Calculated properties

Task: estimate the hybrid DFT (HSE06) result for a Ni(Ti) center in anatase TiO₂ [I4₁/amd] (spin-1/2 center with net charge -1 and nearly D2d geometry).
Answer: total spin population on the Ni atoms 0.93 electrons, total spin population on the O atoms 0.02 electrons and total spin population on the Ti atoms 0.06 electrons

Task: estimate the RPBE//rev-vdW-DF2 result for dissociation of adsorbed HCHO into CH₂* and O* on Al-terminated Ni₂Al₃(101̄1) (remark: not checked against measurements).
Answer: surface reaction energy ΔE, each adsorbate in its own cell -1.65 eV

Task: estimate the B3LYP-D4/C-PCM result for the first transition state in the aqueous cleavage of the Ga-N bond of GaCl2(H2O)-NHGa(OH)2(H2O) (a cluster model of GaN) by H2O2 (keeping its O-O bond) (3 further explicit waters, etchant at 1 mol/L, a path on which the metal first binds the new group; at this point: Ga-O forms and H transfer).
Answer: Ga–N distance to the leaving group 1.993 Å, imaginary frequency magnitude 613 1/cm, gallium–oxygen separation along the forming bond 2.231 Å and angle between the forming bond and the leaving-group bond 90 degrees

Q: What does LC-ωPBE-D3(BJ)/SMD//B3LYP-D4 with no outer waters give for the aqueous conversion of [Ta(C2H4O2)(OH)4]⁻ (distorted octahedral, singlet, ligand bound by 2 alcohol O) to [TaO(C2H5O2)(OH)3(H2O)]⁻ (octahedral, singlet, ligand bound by 1 alcohol O, protonated at alcohol O) (balanced by liquid water; ligand, in any protonation state: ethylene glycol) (remark: not checked against measurements)?
A: The standard ΔG at 25 °C is 27.8 kJ/mol.